| Formula | Space group | System | Method | Remark | Fermi contact term for ⁶⁹Ga [MHz] | Axial hyperfine coupling constant b of ⁶⁹Ga (with A∥ = a + 2b) [MHz] |
|---|---|---|---|---|---|---|
| wurtzite GaN | P63mc | Fe_Ga–S_N center, charge 0, spin 2, about Cs symmetry, nucleus: Ga with 4 N at 1.95 to 1.96 Å, 4.76 Å from the atom with the most spin | PBEsol on HSE06 geometries | the isotropic part lacks core polarization | 15.6 | 1.02 |